Calculated properties

Compound & Space group & Case & Functional & Remark & Result \\
\hline
wurtzite GaN & P63mc & Ca on Ga's site next to Mn on Ga's site, net spin 2 μB at charge +1 and 3 μB at charge 0 & HISS & such values missed their lab check & vertical emission energy if radiative (electron capture at charge +1) 2.40 eV; vertical photoionization energy (electron release from charge 0) 3.87 eV; vertical emission energy if radiative (hole capture at charge 0) 0.19 eV; vertical photoionization energy (hole release from charge +1) 1.66 eV \\
reaction Ru(EtCp)(dmpd)* → Ru(cyclo[C(CH2CH3)CCHCHCH])(dmpd)* + H* on Ru(10-15) precovered with 5.9 CO per nm² & - & 1.69 nm² cell, dmpd: 2,4-dimethylpentadienyl & rev-vdW-DF2 & the barrier may be too high, as the path starts above the reactants' lowest state & C-H distance in the transition state (breaking bond) 1.56 Å; magnitude of the transition state's imaginary frequency (rigid slab) 669 cm-1; net Bader charge on the adsorbate in the transition state -0.34 e; zero-point correction to the forward barrier -0.15 eV \\
m-ZrO₂ & - & aluminum incorporated on the zirconium sublattice paired with chlorine incorporated on the oxygen sublattice (Al_Zr–Cl_O), charge -1, spin 1/2, on the O site with 3 Zr at a mean 2.09 Å, about C1 symmetry, nucleus: Zr with 7 O at 2.03 to 2.33 Å, 3.96 Å from the atom with the most spin & HSE06 hybrid DFT & hardly checked against measurements for such a metal; the orbital term is left out, and may be large; the isotropic part lacks core polarization & axial ⁹¹Zr hyperfine coupling b (A∥ = a + 2b) 0.78 MHz \\
trigonal Te & - & manganese interstitial defect (Mnᵢ) & HSE06 hybrid DFT & an unsure finite-size correction; a lower state may be missing; spin-orbit coupling matters here, and is left out; less sure for a partly filled d or f shell; this method missed its lab check & transition level above valence band (+2/+1) 0.47 eV; transition level below conduction band (+2/+1) 0.14 eV \\